Formula, Symmetry, System, Method, Remark, Result
gaseous FeCl2(CO)4, -, name: tetracarbonyldichloroiron, G0W0@ωB97X-D3(BJ)//ωB97X-D3(BJ), not checked against measurements, "binding energy of occupied level 1 (counted from the highest, with levels of like energy grouped) 9.5 eV; binding energy of occupied level 2 (counted from the highest, with levels of like energy grouped) 10.6 eV; binding energy of occupied level 3 (counted from the highest, with levels of like energy grouped) 10.7 eV; binding energy of occupied level 4 (counted from the highest, with levels of like energy grouped) 11.4 eV; binding energy of occupied level 5 (counted from the highest, with levels of like energy grouped) 11.4 eV; binding energy of occupied level 6 (counted from the highest, with levels of like energy grouped) 12.1 eV"
amorphous HfO₂ bearing 6.7 fluorine atoms per square nanometer, -, "C atom (bonded to 3 H and C) of intact adsorbed EtOH, coverage 0.84 per nm²", PBEsol ΔSCF on r²SCAN+rVV10 geometries, "its lab check passed, but had no case like this; one small patch, and a learned potential made the glass; the surface is metastable, as it has a lower form; a bond of the surface opens", "core-level C 1s binding energy (from the vacuum level of the adsorbate-free surface, calibrated to one measured line) 290.81 eV"
clean (110) surface of molybdenum, -, "band of the antisymmetric N-C stretch of CH3 bonded to N (mixed with the rock of CH3 bonded to N; one mode per cell) at the reacting site after the step SiMe3(NMe2) → SiMe3* + NMe2*, 1.1 nm² cell", PBEsol, the product may have lower forms, mean length of the stretching bonds 1.462 Å
amorphous oxide of Ga and Zn in the atomic ratio 1:5, -, "Ga atom (bonded to 4 O at 1.79 to 1.88 Å) (the lower in coupling of 2 such), defect-free, quenched sample 5", r²SCAN, such values missed their lab check; a learned potential made the glass, quadrupole coupling C_Q of ⁷¹Ga -13.4 MHz; field-gradient asymmetry η 0.35
rutile GeO₂, -, "Rh_Ge, charge 0, spin 1/2, about D2h symmetry, nucleus: Ge with 6 O at 1.88 to 1.91 Å, 3.44 Å from the atom with the most spin, mean of 4 alike", HSE06, the isotropic part lacks core polarization, isotropic ⁷³Ge hyperfine coupling a 0.53 MHz; axial ⁷³Ge hyperfine coupling b (A∥ = a + 2b) -0.04 MHz
Ti₂CN, #141, "migration of the Re_Ti–V_Ti pair, an ordered alloy", r²SCAN, -, Bader charge of Re (at the transition state) 1.46 e; magnetic moment of Re (at the transition state) 0 μB; relaxation volume (at the transition state) 4.6 Å³; shortest Re-N distance (at the transition state) 1.87 Å; shortest Re-C distance (at the transition state) 2.13 Å
the reaction Rh(Cp)* → Rh* + (Cp)* on Rh(100), -, -, harmonic transition-state theory on rev-vdW-DF2, this method missed its lab check on barriers, "log10 of the forward rate constant in s⁻¹ (200 °C) 5.9; log10 of the forward rate constant in s⁻¹ (300 °C) 6.9; log10 of the forward rate constant in s⁻¹ (400 °C) 7.6; log10 of the backward rate constant in s⁻¹ (300 °C, per site at unit coverages) 3.2"
a free-standing (001) film of 10 cation layers cut from α-PbO2-type (Pbcn) SnO2, -, "indexed on a 4.7 × 5.7 × 5.2 Å cell, bare", r²SCAN+rVV10, not checked against measurements, "effective coordination number in cation layer 1 (counted from the surface, mean of both faces) 4.8; effective coordination number in cation layer 2 (counted from the surface, mean of both faces) 6.0; effective coordination number in cation layer 3 (counted from the surface, mean of both faces) 6.0; effective coordination number in cation layer 4 (counted from the surface, mean of both faces) 6.0; effective coordination number in cation layer 5 (counted from the surface, mean of both faces) 6.0"
gas-phase ligand exchange TiH(N(CH3)2)2Cl + SiH4 → TiH2(N(CH3)2)2 + SiH3Cl, -, -, ωB97X-D3(BJ), -, Ti-Cl distance (reacting bond in the first reactant) 2.24 Å; Ti-Cl Mayer bond order (reacting bond in the first reactant) 1.00; Hirshfeld charge on the Ti in the first reactant 0.43 e; Si-H distance (reacting bond in the second reactant) 1.48 Å; Si-H Mayer bond order (reacting bond in the second reactant) 0.96; Hirshfeld charge on the Si in the second reactant 0.29 e
Ti at the coincidence interface of Mo(110) with Ti(0001), -, "one solute atom per 1.05 nm², matched at 15:14 surface cells, rotated by 0.4°, Ti strained by 1.4% and -0.6%", RPBE, "the same calculation in r2SCAN missed its lab check; an idealized interface, with no sites tried inside the Ti; the partner has distorted; a lower, rearranged form isn't counted; the host has moments that may be an artifact", Rice-Wang change in the work of separation per solute atom (negative if embrittling) (solute on the Mo fracture surface) -0.24 eV
ordered Mg₀.₂₅Zn₀.₇₅Se, #215, "Pt_Zn, an ordered alloy", r²SCAN, the spin is unsure, "unpaired electrons (charge 0) 2; unpaired electrons (charge -1) 1; unpaired electrons (charge -2) 0.0; local moment on the Pt atom (charge 0, in its PAW sphere) 0.95 μB; local moment on the Pt atom (charge -1, in its PAW sphere) 0.53 μB"
Ge–N hydrolysis step in wet etching of surface-oxidized germanium nitride by pure water (GeF₃-NHGe(OH)₃ cluster), -, "3 further explicit waters, in pure water, associative path", PBE0-D3(BJ)/SMD//B3LYP-D4, this method missed its lab check, "Gibbs energy barrier at 25 °C (largest rise from the reactants or any minimum reached first) 40.1 kJ/mol; log10 of the Eyring rate per bond in s⁻¹ (25 °C, in pure water) 5.8"
Ni(tmeda)Cl₂* + AlI₂* → Ni(tmeda)Cl* + AlClI₂* on Al-terminated Ni₂Al₃(10-11), -, tmeda: tetramethylethylenediamine, RPBE//rev-vdW-DF2, this method puts whole depositions too far uphill, reaction energy (each species adsorbed separately) -0.77 eV
Ta, Im-3m, "randomly placed Ge atoms on Ta sites, 6.0 per 100 lattice sites", r²SCAN on PBEsol geometries, -, rough share of the projected density of states at the Fermi level (on Ta) 99 %; rough share of the projected density of states at the Fermi level (on Ge) 1 %
the reaction Ir(hfac)(CO)2* → Ir(CO)2* + hfac* on Ir(111) precovered with 6.2 CH3 per nm², -, "1.61 nm² cell, hfac: hexafluoroacetylacetonate", harmonic transition-state theory on r²SCAN+rVV10//rev-vdW-DF2, "the same calculation in rev-vdW-DF2 missed its lab check on clean surfaces' barriers; the barrier may be too high, as the path starts above the reactants' lowest state; may be too fast, as any rise to the separated fragments isn't counted", "log10 of the forward rate constant in s⁻¹ (200 °C) -7.0; log10 of the forward rate constant in s⁻¹ (300 °C) -3.5; log10 of the forward rate constant in s⁻¹ (400 °C) -1.1; log10 of the reaction probability per collision from the gas (300 °C, if the layer doesn't block it) -2.0"
reaction OH* → H* + O* on Ru/Si-terminated CsCl-type RuSi(110) precovered with 10.3 O per nm², -, 0.97 nm² cell, harmonic transition-state theory on r²SCAN+rVV10//rev-vdW-DF2, "the same calculation in rev-vdW-DF2 missed its lab check on clean surfaces' barriers; the surface itself rearranges; the layer rearranges into a lower form than its reference; the layer has a lower arrangement that the search missed; counts from the reactant's rearranged layer; may include a further rebuilding of the surface; the barrier may be too low, as DFT didn't follow the whole path", log10 of the forward rate constant in s⁻¹ (200 °C) 2.8; log10 of the forward rate constant in s⁻¹ (300 °C) 4.5; log10 of the forward rate constant in s⁻¹ (400 °C) 5.7